We ran DFT (r2SCAN) on the (101) surface of Co4Pt5Ni4 in I4/m (10.2 Å film) and found that its calculated band gap is 0.00 eV.
We ran DFT (r2SCAN) on a neutral vacancy on the Ir sublattice (VIr) in IrPd$_{2}$Zn$_{5}$ in I4/mmm, No. 139 (32-atom simulation cell) and found that its average outward breathing displacement of the defect's nearest neighbours is 0.029 Å and its maximum change in position of a host atom is 0.074 Å.
When Ta$_{3}$Zn$_{2}$N in P4$_{1}$32, No. 213 is calculated with DFT-PBEsol, the lowest zone-centre optic mode frequency (negative when imaginary) is 96.31 1/cm.
We ran hybrid DFT (HSE06) on a Sb substitutional on As (SbAs) in Sr$_{5}$Si$_{2}$As in Fmmm, No. 69 (1/4 substitution) and found that its density of electronic states g(E) within roughly 0.4 eV on either side of the Fermi level is 0.251 states/eV per atom.
When a neutral Ag vacancy (next to 6 Ag and 6 Al) in Ag5Al7 in P2/m (24-atom cell, Al-rich) is calculated with hybrid DFT (HSE06) (remark: doubtful: it includes the strain energy of another functional's geometry), the E$_{form}$ is 0.64 eV.
We ran DFT (r2SCAN) on the (001) surface of Co5Ni2 in C2/m (16.2 Å film) and found that its magnetic moment is 1.54 μB/atom.
We ran SevenNet-l3i5 (machine-learned potential) on Ti4PtZn in P4/mmm and found that its lowest zone-centre optic mode frequency (negative when imaginary) is 91.07 1/cm.
When IrCo$_{6}$Ni in P$\bar{6}$m2, No. 187 is calculated with PBEsol+DMFT, the max. long-lived d moment (PM state) is 0.684 Bohr magnetons and the largest instantaneous d-electron local moment is 1.595 Bohr magnetons.